First-principles data

We ran rev-vdW-DF2 on the band of the bend of OH bonded to Si (mixed with the Si-O stretch of OH bonded to Si; 3 modes per cell) at the reacting site after the step O-H* + MoCl5 → O-MoCl4* + HCl on hydroxylated α-cristobalite SiO₂(101) (single silanols, 4.9 OH/nm²) (simulation cell of 1.6 nm²) (remark: such values missed their lab check in r2SCAN+rVV10; the product may have lower forms) and found that its harmonic wavenumber (intensity-weighted mean) is 857 cm-1.